Computed values

crystal & space group & case & functional & result \\
\hline
YMn2Si2 (yttrium manganese silicide) & I4/mmm, no. 139 & (001)-oriented surface, terminated by a half layer of Y, with Si beneath & r²SCAN & atom-projected moment m of the Mn atoms closest to the surface 2.61 Bohr magnetons \\
Co2B (cobalt boride) & I4/mcm, no. 140 & (101)-oriented surface, Co-terminated, with B beneath & r²SCAN & atom-projected moment m of the Co atoms closest to the surface 1.66 Bohr magnetons \\
Ni2In-type MnPtGa(10-10) surface & - & terminated by a half layer of Mn, with PtGa beneath & r²SCAN & atom-projected moment m of the Mn atoms closest to the surface 4.10 Bohr magnetons \\
Y2FeC4 (yttrium iron carbide) & Ibam, no. 72 & (110)-oriented surface, Y-terminated, with C beneath & r²SCAN & atom-projected moment m of the Fe atoms closest to the surface 0.38 Bohr magnetons \\